First-principles data

Within r2SCAN, a neutral sodium vacancy (VNa) in NaZnSO4F [C2/c] (32-atom cell) is found to have a net spin moment of the cell of 1 μB and a largest spin moment on one atom of 0.058 μB. Cs substituting for K (next to 7 K and 4 P) in K5AuP2 [P63/mmc] (1 in 30) was studied in HSE06, where its lattice constant a equals 5.682 Å, its lattice constant c equals 18.88 Å, its mean distance from the doped site to its 11 nearest neighbours equals 3.740 Å and its change in volume per atom equals 0.879 %.